crystal	symmetry	system	functional	electron affinity [eV]
GeSi3	P3m1	(11-20) surface, 7.7 Å film, hydrogen-capped	GGA-PBEsol	3.23